Formula  Space group  Theory  Result
LaIBr₂  Cmc2₁, no. 36  optB88-vdW  lowest optical phonon at the zone centre (negative if imaginary) 48.04 cm⁻¹
wurtzite-derived Mg₂PN₃  -  HSE06+BSE  binding energy of the lowest direct exciton 0.621 eV; refractive index at 589 nm with excitons 2.141
NaIrTe2  P-3m1  r²SCAN  lowest optical phonon at the zone centre (negative if imaginary) 115.4 cm⁻¹
Na₂LiP  P6₃/mmc, no. 194  HSEsol  computed band gap 1.49 eV